Simulation summary

Within r²SCAN+rVV10, Zr2Se3S [Pmn21] is found to have an in-plane conduction-band effective mass of 0.54 m₀, a DOS effective mass md* of the conduction band of 2.5 m₀, an effective conduction band density of states (300 K) of 1e+20 cm⁻³, an E_CB2 − E_CB1 of 0.00 eV, an effective hole mass of 0.49 m₀ and an intralayer hole effective mass of 0.44 m₀.
monoclinic KGeH [P21/m, #11] was studied in r²SCAN+rVV10, where its in-plane conduction-band effective mass equals 0.16 m₀, its DOS effective mass md* of the conduction band equals 0.50 m₀, its effective conduction band density of states (300 K) equals 8.8e+18 cm⁻³, its E_CB2 − E_CB1 equals 1.25 eV, its effective hole mass equals 0.89 m₀ and its intralayer hole effective mass equals 2.8 m₀.
Within r²SCAN+rVV10, triclinic Pb2IrBr8 [P-1, #2] is found to have an in-plane conduction-band effective mass of 2.0 m₀, a DOS effective mass md* of the conduction band of 6.5 m₀, an effective conduction band density of states (300 K) of 4.1e+20 cm⁻³, a separation between the lowest conduction band and the next one of the same spin of 1.90 eV, an effective hole mass of 3.5 m₀ and an intralayer hole effective mass of 3.1 m₀.
monoclinic In2S5 [C2/c, #15] was studied in r²SCAN+rVV10, where its in-plane conduction-band effective mass equals 0.39 m₀, its DOS effective mass md* of the conduction band equals 0.39 m₀, its effective conduction band density of states (300 K) equals 6e+18 cm⁻³, its E_CB2 − E_CB1 equals 0.00 eV, its effective hole mass equals 2.5 m₀ and its intralayer hole effective mass equals 2.0 m₀.
Eu(H2PO4)2·H2O [P-1] was studied in r²SCAN+rVV10, where its in-plane conduction-band effective mass equals 0.54 m₀, its DOS effective mass md* of the conduction band equals 0.36 m₀, its effective conduction band density of states (300 K) equals 5.5e+18 cm⁻³, its separation between the lowest conduction band and the next one of the same spin equals 1.05 eV, its energy offset to the CBM of the other spin channel equals 0.07 eV and its effective hole mass for density of states calculations equals 43 m₀.
Within r²SCAN+rVV10, orthorhombic PbS2O3 [Pbca, #61] is found to have an in-plane conduction-band effective mass of 1.1 m₀, a DOS effective mass md* of the conduction band of 3.7 m₀, an effective conduction band density of states (300 K) of 1.8e+20 cm⁻³, an E_CB2 − E_CB1 of 0.00 eV, an effective hole mass of 5.6 m₀ and an intralayer hole effective mass of 4.9 m₀.
Within r²SCAN+rVV10, AgC4O2Br2 [P21/c] is found to have an in-plane conduction-band effective mass of 1.6 m₀, a DOS effective mass md* of the conduction band of 1.5 m₀, an effective conduction band density of states (300 K) of 4.6e+19 cm⁻³, an E_CB2 − E_CB1 of 0.18 eV, an effective hole mass of 1.5 m₀ and an intralayer hole effective mass of 1.0 m₀.
Within r²SCAN+rVV10, monoclinic Bi2InS4Cl [C2/m, #12] is found to have an in-plane conduction-band effective mass of 0.28 m₀, a DOS effective mass md* of the conduction band of 0.46 m₀, an effective conduction band density of states (300 K) of 8e+18 cm⁻³, an E_CB2 − E_CB1 of 0.78 eV, an effective hole mass of 0.78 m₀ and an intralayer hole effective mass of 0.67 m₀.
monoclinic CuTe2Cl [P21/c, #14] was studied in r²SCAN+rVV10, where its in-plane conduction-band effective mass equals 0.97 m₀, its DOS effective mass md* of the conduction band equals 0.73 m₀, its effective conduction band density of states (300 K) equals 1.6e+19 cm⁻³, its E_CB2 − E_CB1 equals 0.34 eV, its effective hole mass equals 1.4 m₀ and its intralayer hole effective mass equals 1.5 m₀.
Within r²SCAN+rVV10, monoclinic Tl6Se2S [C2/m, #12] is found to have an in-plane conduction-band effective mass of 0.30 m₀, a DOS effective mass md* of the conduction band of 0.59 m₀, an effective conduction band density of states (300 K) of 1.1e+19 cm⁻³, an E_CB2 − E_CB1 of 0.41 eV, an effective hole mass of 0.46 m₀ and an intralayer hole effective mass of 0.50 m₀.
AlS [C2/m] was studied in r²SCAN+rVV10, where its in-plane conduction-band effective mass equals 0.63 m₀, its DOS effective mass md* of the conduction band equals 2.3 m₀, its effective conduction band density of states (300 K) equals 8.8e+19 cm⁻³, its E_CB2 − E_CB1 equals 1.06 eV, its effective hole mass equals 0.55 m₀ and its intralayer hole effective mass equals 0.40 m₀.
monoclinic MgPtF6 [C2/m, #12] was studied in r²SCAN+rVV10, where its in-plane conduction-band effective mass equals 2.7 m₀, its DOS effective mass md* of the conduction band equals 5.6 m₀, its effective conduction band density of states (300 K) equals 3.3e+20 cm⁻³, its E_CB2 − E_CB1 equals 0.09 eV, its effective hole mass equals 4.7 m₀ and its intralayer hole effective mass equals 3.2 m₀.
Within r²SCAN+rVV10, triclinic SrCl6F2 [P-1, #2] is found to have an in-plane conduction-band effective mass of 0.34 m₀, a DOS effective mass md* of the conduction band of 3.2 m₀, an effective conduction band density of states (300 K) of 1.4e+20 cm⁻³, an E_CB2 − E_CB1 of 1.14 eV, an effective hole mass of 0.88 m₀ and an intralayer hole effective mass of 0.59 m₀.
monoclinic ScPaBr6 [C2/m, #12] was studied in r²SCAN+rVV10, where its in-plane conduction-band effective mass equals 0.75 m₀, its DOS effective mass md* of the conduction band equals 4.5 m₀, its effective conduction band density of states (300 K) equals 2.4e+20 cm⁻³, its separation between the lowest conduction band and the next one of the same spin equals 0.03 eV, its effective hole mass equals 2.0 m₀ and its intralayer hole effective mass equals 1.4 m₀.
Within r²SCAN+rVV10, monoclinic CdGa2I2Br2 [C2/m, #12] is found to have an in-plane conduction-band effective mass of 0.70 m₀, a DOS effective mass md* of the conduction band of 1.7 m₀, an effective conduction band density of states (300 K) of 5.5e+19 cm⁻³, an E_CB2 − E_CB1 of 1.11 eV, an effective hole mass of 0.86 m₀ and an intralayer hole effective mass of 0.84 m₀.
Within r²SCAN+rVV10, francisite-type BiCu3O2(SeO3)2I is found to have an in-plane conduction-band effective mass of 1.2 m₀, a DOS effective mass md* of the conduction band of 1.0 m₀, an effective conduction band density of states (300 K) of 2.5e+19 cm⁻³, a separation between the lowest conduction band and the next one of the same spin of 0.09 eV, an energy offset to the CBM of the other spin channel of 2.15 eV and an effective hole mass of 1.5 m₀.